DFT results

With r²SCAN shifted to the HSE06 gap, we obtain for K2LiPO4 (C2/m, No. 12) an onset of direct absorption at 1 per μm of 8.15 eV, a calculated onset above band gap of 1.38 eV, an onset of direct absorption at 10 per μm of 8.60 eV, a direct absorption at 589 nm of 0.00 per μm and an efficiency of an ideal solar cell 0.5 μm thick by direct absorption of 0.0 %. Calculations on Pd6P (P2_1/c, No. 14) with r²SCAN yield a resistivity times mean free path along worst axis of 20.0 ×10⁻¹⁶ Ω m². With HSE06, we obtain for C15H12N4O4 (P-1, No. 2) a calculated least direct gap of 3.45 eV and a calculated band gap with spin-orbit coupling of 3.44 eV. Calculations on NiPt2Ge4 (R-3m, No. 166) with r²SCAN yield a calculated band gap with spin-orbit coupling of 0.00 eV. Calculations on La2PdSi3 (P6/mmm, No. 191) with r²SCAN yield a volume of 22.0 Å³/atom. Calculations on Cs3Ca2PbI9 (P-3m1, No. 164) with r²SCAN+rVV10 yield a mean Bader charge (Cs) of 0.88 e, a mean Bader charge (Ca) of 1.51 e, a mean Bader charge (Pb) of 1.04 e and a mean Bader charge (I) of -0.74 e. With r²SCAN, we obtain for Ba5IrAg (C2/c, No. 15) a plasma frequency of 1.57 eV, a rms Fermi velocity of 2.78 ×10⁵ m/s, a resistivity times mean free path of 58.1 ×10⁻¹⁶ Ω m², a lowest plasma frequency of 1.42 eV, a highest plasma frequency of 1.67 eV and a resistivity times mean free path along best axis of 50.5 ×10⁻¹⁶ Ω m². Calculations on FeAgGa (P4/nmm, No. 129) with r²SCAN yield an energy of formation of -0.04 eV/atom. Calculations on YRhGe2 (Immm, No. 71) with r²SCAN yield a reflectance (450 nm) of 46 %, a reflectance (550 nm) of 46 %, a reflectance (633 nm) of 46 % and a reflectance (650 nm) of 46 %. With r²SCAN, we obtain for ZrCoGe2 (P4/nmm, No. 129) an electrons per atom (filled shells, Zr 4d) of 3.1, a band centre from the Fermi level (filled shells, Zr 4d) of -2.48 eV, an electrons per atom (filled shells, Co 3d) of 7.9, a band centre from the Fermi level (filled shells, Co 3d) of -2.15 eV, an electrons per atom (filled shells, Ge 4s) of 1.4 and a band centre from the Fermi level (filled shells, Ge 4s) of -8.91 eV. Calculations on BiInS3 (P21/m) with r²SCAN+rVV10 yield a mean Bader charge (Bi) of 1.36 e, a mean Bader charge (In) of 1.42 e and a mean Bader charge (S) of -0.93 e. Calculations on C8H10Cu2F4N4O2 (P2_1/c, No. 14) with HSE06 yield a calculated band gap of 3.46 eV. With r²SCAN+rVV10 shifted to the HSE06 gap, we obtain for C12H7BrN2O2S (P-1, No. 2) a refractive index at 589 nm (at 17° from a) of 1.77, a refractive index at 589 nm (at 22° from c) of 1.92 and a refractive index at 589 nm (at 47° from b) of 2.07. With r²SCAN shifted to the HSE06 gap, we obtain for BaSrCu2O4 (P4/mmm) a refractive index at 589 nm (across c) of 3.73 and a refractive index at 589 nm (along c) of 2.04. Calculations on CsGdZnO3 (Cmcm) with r²SCAN yield a nearest neighbours (Zn–O) of 1.90 Å, a nearest neighbours (Gd–O) of 2.34 Å and a nearest neighbours (Cs–O) of 3.18 Å. Calculations on Nb3VO8 (Cm, No. 8) with r²SCAN+U yield a bulk modulus of 152 GPa.